{"formula": "CuNiSc2", "sg": "P21/m, #11", "case": "(210) surface, spin polarization neglected", "xc": "r2SCAN", "surface energy [J/m2]": 1.45}